DFT results

- intermetallic Ru2CrGa (space group Fm-3m): r2SCAN maximum spin moment within an atomic sphere 1.93 μ_B